Calculated properties

r2SCAN+rVV10 predicts that the reaction H2O(g) → OH* + H* (dissociative adsorption) at two neighbouring top atoms (bare C and bare C) on 4H-SiC (000-1) surface with the remaining sites H-covered (0.98 nm² cell) has a Bader charge of the reacting O atom at the transition state of -0.74 e and a Bader charge of the reacting H atom at the transition state of 0.11 e.

HSE06 (relaxed in HSE06) gives interstitial O in amorphous In-Ga-Zn-O with an In:Ga:Zn atomic ratio of 4:1:1 (at a site where it rests at charge 0 as a peroxide ion, with O bonded to In at 2.32 Å, In at 2.35 Å, Zn at 2.49 Å, and O bonded to In at 2.24 Å, In at 2.27 Å, In at 2.62 Å) (remark: a learned potential made the glass; not checked against measurements, and a related check on crystals missed; one site in one model; includes a lasting rearrangement of the glass) a transition level below conduction band (-1/-2) of 1.21 eV and a transition level above valence band (-1/-2) of 1.13 eV.